[r2SCAN+rVV10] Mo2TiS2Se4 (P-3m1): electronic density of states near the Fermi level (within about 0.2 eV) = 0.376 states/eV per atom
[r2SCAN] tetragonal Ru3WNbV (P4mm), (001) biaxial strain, ε = -0.8%: electronic density of states near the Fermi level (within about 0.2 eV) = 0.872 states/eV per atom, strain energy E_s = 2.071 meV atom⁻¹, direction-averaged in-plane stress σ_ip (positive for tension) = -2.535 GPa
[SCAN] tetragonal Au2Nb3 (I4/mmm), (001) biaxial strain, ε = +1%: electronic density of states near the Fermi level (within about 0.2 eV) = 0.644 states/eV per atom
[LDA] tetragonal Cu2VGe (I4/mmm): electronic density of states near the Fermi level (within about 0.2 eV) = 0.816 states/eV per atom, ⟨v_F⟩ = 3.362 10⁵ m/s
[HSE06] CsHg4Bi3 (P4/mmm) (remark: doubtful): electronic density of states near the Fermi level (within about 0.2 eV) = 0.321 states/eV per atom
[WC] hexagonal Ag3Ni (P63/mmc): electronic density of states near the Fermi level (within about 0.2 eV) = 0.537 states/eV per atom
[HISS] fcc Rh, ε_biax = +2% in the (110) plane, all other strains zero: electronic density of states near the Fermi level (within about 0.2 eV) = 0.761 states/eV per atom, ⟨v_F⟩ = 8.653 10⁵ m/s, strain energy E_s = 22.61 meV atom⁻¹, direction-averaged in-plane stress σ_ip (positive for tension) = 12.88 GPa
[r2SCAN] tetragonal ZrCoMnSi2 (I-4m2): electronic density of states near the Fermi level (within about 0.2 eV) = 0.373 states/eV per atom, spin polarisation in the vicinity of the Fermi level = 16.48 %, largest local magnetic moment (spin contribution) = 3.207 μB
[r2SCAN] tetragonal Pt3Rh5 (I-4m2), lattice parameters set to Co5Pt3 values: electronic density of states near the Fermi level (within about 0.2 eV) = 1.271 states/eV per atom
[AM05] LaPd3B (Pm-3m), on the lattice of YbPd3B: electronic density of states near the Fermi level (within about 0.2 eV) = 0.880 states/eV per atom
[LAK] tetragonal In2CaAs (P4/mmm): electronic density of states near the Fermi level (within about 0.2 eV) = 0.345 states/eV per atom, ⟨v_F⟩ = 8.800 10⁵ m/s
[PBEsol+SOC] tetragonal ScGdSi (I4/mmm): electronic density of states near the Fermi level (within about 0.2 eV) = 0.863 states/eV per atom, largest local magnetic moment (spin contribution) = 6.947 μB, maximum magnitude of the site-projected orbital moment = 0.027 μB
[WC] orthorhombic BiGa2Sr2 (Cmmm), (001) biaxial strain, ε = +3%: electronic density of states near the Fermi level (within about 0.2 eV) = 0.619 states/eV per atom
[r2SCAN+rVV10] ZrCr2Ge2 (I4/mmm), at 7.5 GPa: electronic density of states near the Fermi level (within about 0.2 eV) = 0.571 states/eV per atom, largest local magnetic moment (spin contribution) = 2.606 μB
[PBEsol] Ti2BN (Cmcm), +3% uniaxial strain along [010], other dimensions held: electronic density of states near the Fermi level (within about 0.2 eV) = 0.377 states/eV per atom, strain energy E_s = 10.36 meV atom⁻¹, uniaxial stress σ (positive in tension) = 10.86 GPa
[MS-PBEl] trigonal Ga6Au3Pd (P3m1), at a pressure of 16 GPa: electronic density of states near the Fermi level (within about 0.2 eV) = 0.261 states/eV per atom